Computed values

Calculations on the reaction O-H* + Si2H6 → O-SiH3* + SiH4 on a-HfO2 with an OH site density of 6.7 sites/nm² (slab cell with a surface area of 1.19 nm²) with rev-vdW-DF2//r2SCAN+rVV10 (remark: not checked against measurements; one patch of a glass that a learned potential made) yield an energy change of reaction from isolated reactants to adsorbed products of -1.31 eV, a reaction energy from the separated reactants to the separated products of -0.96 eV and an energy cost of desorbing the volatile by-product of 0.35 eV.